Si: the Si(001) surface with 1 C and 2 H added, and 2 Si removed, structure 019b78; PBEsol; E − E$_{start}$: -0.93 eV